[LAK on r2SCAN geometries] amorphous InGaZnO4 with a low mass density of 5.24 g cm⁻³, Ga atom (bonded to 4 O; 3.43 Å from the defect) at interstitial H (charge +1; as a hydroxyl; nearest metals Zn at 2.5 Å, In at 2.7 Å, Ga at 3.2 Å, Ga at 3.4 Å and Zn at 3.5 Å) (remark: such values missed their lab check; a learned potential made the glass): quadrupole coupling C_Q of ⁷¹Ga = 18.9 MHz